Calculated properties

Q: What does DFT-HSE06 give for Hf2Nb2O9 [#46]?
A: The calculated minimum direct band gap is 3.44 eV.

Q: What does DFT-HSE06 give for Tl2HgTe4 [#82]?
A: The calculated minimum direct band gap is 0.43 eV.